First-principles data

* orthorhombic AgSCN (space group Pnnm): r2SCAN effective longitudinal optical phonon frequency 13 meV
* Ti₆CN (space group P3̄1c): r2SCAN Ti-projected ⟨ω_ph⟩ 229 1/cm, C-projected ⟨ω_ph⟩ 549 1/cm, N-projected ⟨ω_ph⟩ 517 1/cm
* La2CoCrO6 (space group P21/c), at 300 K: r²SCAN+U size of cubic forces relative to harmonic forces in per cent for classical thermal motion 15, four-phonon scattering as a percentage of all scattering of heat-carrying phonons 8, percentage of lattice thermal conductivity from wave-like tunnelling 9
* BaAg₂GeSeS₃ (space group Cm), CB electrons: r²SCAN with spin–orbit coupling (remark: The undoped crystal's own electrons and holes change the coefficient by 10 μV/K or more up to 10¹⁸ per cm³ at 900 K, and the second set's often at heavier doping and lower temperature too. Those values hang on the gap, and on giving electrons and holes the same relaxation time. r2SCAN usually makes a gap too narrow. HSE06 gives these bands a gap of 1.44 eV) maximum power factor divided by relaxation time at room temperature 2.0 ×10¹⁰ W/(m K² s), maximum power factor divided by relaxation time at 600 K 6.9 ×10¹⁰ W/(m K² s), maximum power factor divided by relaxation time at 900 K 14 ×10¹⁰ W/(m K² s)
* BaMg₄Si₃ (space group P4/mmm), CB electrons: HSE06 with spin–orbit coupling Seebeck coefficient at 600 K and a carrier concentration of 1e+18 cm⁻³ 43 uV/K, Seebeck coefficient at 600 K and a carrier concentration of 1e+19 cm⁻³ 41 uV/K, Seebeck coefficient at 600 K and a carrier concentration of 1e+20 cm⁻³ 21 uV/K, Seebeck coefficient at 600 K and a carrier concentration of 1e+21 cm⁻³ -37 uV/K
* Ag₂FeInO₄ (space group P3̄m1), evaluated at temperature T = 600 K: r²SCAN+U phonon thermal conductivity 6.8 W/(m·K), isotopically pure lattice thermal conductivity 6.8 W/(m·K), lattice thermal conductivity κ_L for 100 nm grains 4.9 W/(m·K), lattice heat diffusivity 2.4 mm²/s, isochoric heat capacity per unit volume 2.88 MJ/(m³ K), heat-capacity-weighted anharmonic phonon linewidth as a percentage of frequency 6.9
* GaAlSe₃ (space group Cmc2₁): r²SCAN and r²SCAN+rVV10 refractive index for light polarized along the a axis 2.672, refractive index for light polarized along the b axis 2.347, refractive index for polarisation parallel to the c-axis 2.785
* lithium niobite (LiNbO₂) (space group R3m): r2SCAN thermal-expansion term (dE_g/dT)_TE at room temperature -0.03 meV/K, implicit (lattice dilation) part of the zero-point bandgap correction -8 meV, band gap shift at room temperature due to zero-point and thermal lattice expansion -12 meV